Computed values

## chd adsorbed on Ru(0001) precovered with 11.8 F per nm², 1.02 nm² cell, chd: 1,3-cyclohexadiene
rev-vdW-DF2 results
remark: includes a transfer of charge that depends on the cell, and is probably overstated
length of the longest C-C bond within the adsorbed species: 1.53 Å